## H interstitial near the interface between HfO₂/SiO₂ and Si₀.₇₅Ge₀.₂₅(001) strained to Si, 0.6 Å into the amorphous SiO2 from interface 4, the lower (001) face of Si0.75Ge0.25 against SiO2, bonded to 2 Si at charge +1, bonded to 1 Si at charge -1
HSE06 hybrid DFT results
remark: one site in one model; a metastable level; its depth differs with its charge; this method missed its lab check
transition level above valence band of Si0.75Ge0.25 (+1/-1): 0.43 eV

## interstitial H near the interface of SiO2 on Si0.75Ge0.25(001) strained to Si, 5.4 Å into the amorphous SiO2 from interface 1, bonded to 1 O at charge +1, bonded to 1 Si at charge -1
r2SCAN meta-GGA results
remark: one site in one model; a metastable level in HSE06; the same calculation in HSE06 missed its lab check
transition level above valence band of Si0.75Ge0.25 (+1/0): 0.49 eV